Simulation summary

LiSc7Zn8 in Pm-3m by r²SCAN -> calculated E_g 0.0 eV
BiAsO3 in P2_1/c, no. 14 by HSE -> calculated E_g 3.6 eV
Sc2HfO5 in P-1, no. 2 by DD-r2SCANH with spin-orbit coupling -> calculated E_g 6.6 eV
columbite-type MgV2O6 by HSE -> calculated E_g 3.6 eV
AgIn3As2Se2 in P-4m2, no. 115 by HSEsol -> calculated E_g 0.4 eV
KCuZnTiSe3S in P1 by r²SCAN -> calculated E_g 1.9 eV
Zr3TlC2Sb in P3m1, no. 156 by r²SCAN -> calculated E_g 0.0 eV
Tm3CuGeS7 in P6_3, no. 173 by HSE (remark: 4f levels left out) -> calculated E_g 2.7 eV
AlTaO4 in P2/c by r²SCAN -> calculated E_g 4.2 eV
K2Ra2BaO4 in Cm, no. 8 by r²SCAN -> calculated E_g 1.2 eV
Cd4MnTeSe4 in I-4, no. 82 by HSE -> calculated E_g 1.5 eV
BaCaCdGa2GeO8 in Pc, no. 7 by HSE -> calculated E_g 4.2 eV
Mn12Ge11SiO36 in P1, no. 1 by HSE -> calculated E_g 2.8 eV
Al2Si2O7 in C2/m by HSE -> calculated E_g 7.3 eV
BaCN2 in R-3m, no. 166 by HSE -> calculated E_g 2.7 eV
Ba11Bi4Te5 in Cc, no. 9 by HSE -> calculated E_g 1.6 eV
MgZn2BeTe4 in I-42m, no. 121 by HSE -> calculated E_g 2.7 eV
Co8(TeO4)(SO4)7 in Cmm2, no. 35 by HSE -> calculated E_g 4.2 eV
HgBe4Te5 in I-4m2, no. 119 by G0W0 with spin-orbit coupling -> calculated E_g 2.0 eV
Mo7Se20 in P3, no. 143 by r2SCAN+rVV10 -> calculated E_g 1.3 eV
Ge7As5 in C2/m, no. 12 by HSE -> calculated E_g 1.8 eV
NaLi2Sc5Co4 in P4/mmm, no. 123 by r²SCAN -> calculated E_g 0.0 eV
LiScGeO4 in P4_122, no. 91 by r²SCAN -> calculated E_g 3.7 eV
ScAlTe in P4/nmm, no. 129 by r2SCAN+rVV10 -> calculated E_g 0.0 eV
ordered La3In0.5Al1.5Se7 in P3, no. 143 by HSE -> calculated E_g 1.1 eV
Na2AcNiAl21O35 in P-1, no. 2 by HSE -> calculated E_g 5.1 eV
KSc3In2Se6 in C2/m by HSE -> calculated E_g 1.1 eV
Mg4HfSn4GeF30 in P1, no. 1 by HSE -> calculated E_g 5.0 eV
LiBiMg7Sn3O16 in P1 by HSE -> calculated E_g 3.0 eV
AlF3 in Pm-3m, no. 221 by HSE -> calculated E_g 10.1 eV [experiment: AlF3 (R-3c): band gap 11.0 eV (approximate value)]
ordered Hg0.25Cd0.75O in Cmmm, no. 65 by HSE -> calculated E_g 0.5 eV
LiScRuTe in F-43m, no. 216 by HSE -> calculated E_g 0.7 eV